DFT results

LaNi2Sn2 [I4/mmm], at 2 GPa
functional: LDA
DOS near E<sub>F</sub> (about ±0.2 eV): 0.770 states/eV per atom

Sm<sub>2</sub>FeB<sub>4</sub> [Ibam]
functional: PBE
mean atomic volume: 16 Å3/atom